Computed values

We ran r²SCAN on Cs3HSe2O8 (C2/c) and found that its r2SCAN gap without the coupling is 4.85 eV.
We ran r²SCAN on Sn3As4 (P-43m) and found that its r2SCAN gap without the coupling is 0.85 eV.
When Zn2GeSe4 (I-4) is calculated with r²SCAN, the r2SCAN gap without the coupling is 1.49 eV.
When Cu3InTiSe4 (P21/m) is calculated with r²SCAN, the r2SCAN gap without the coupling is 1.11 eV.